Within r²SCAN, Nb3Au2 on GaAs(110) is found to have an interfacial energy γ of 0.57 J/m2.